{"formula": "Hf₅Si₃", "sg": "P3̄1m, #162", "case": "La atom occupying a Hf lattice site (LaHf) (15-fold site), sublattice concentration 1/30", "xc": "DFT (LDA)", "electronic DOS in a window of about ±0.4 eV centered on the Fermi energy [states/eV per atom]": 0.517}
{"formula": "BaPdSnSi₂", "sg": "I4mm, #107", "xc": "DFT-r2SCAN", "electronic DOS in a window of about ±0.4 eV centered on the Fermi energy [states/eV per atom]": 0.330}
{"formula": "HfK2O6Ta", "sg": "No. 225", "case": "Rb incorporated on the K sublattice, substitution level 1/8", "xc": "DFT-HSE06", "electronic DOS in a window of about ±0.4 eV centered on the Fermi energy [states/eV per atom]": 0.402}
{"formula": "Rh₄Ni", "sg": "I4/m, #87", "xc": "DFT-HSE06", "electronic DOS in a window of about ±0.4 eV centered on the Fermi energy [states/eV per atom]": 1.048}